formula & system & functional & remark & dTS(C-H), breaking bond [Å] & magnitude of the imaginary vibrational wavenumber at the saddle point, slab kept rigid [cm⁻¹] & q_Bader(ads) at the TS [e] & change in forward activation energy on including zero-point energy [eV] \\
\hline
surface reaction Rh(CH2CHCH2)(CO)2_ads → Rh(CH2CHCH)(CO)2_ads + H_ads on Rh(211) with 11.2 × 10¹⁴ cm⁻² of preadsorbed H & lateral cell area: 1.07 nm² & rev-vdW-DF2 & the layer rearranges into a higher form than its reference, and a lower one may exist & 1.77 & 513 & -0.24 & -0.12 \\
the reaction (CH3)2NNH2* → CH3N(CH2)NH2* + H* on Ir(111) precovered with 2.9 CH2CHCH2 per nm² & 1.03 nm² cell & rev-vdW-DF2 & the layer rearranges into a higher form than its reference, and a lower one may exist & 1.53 & 811 & 0.29 & -0.16 \\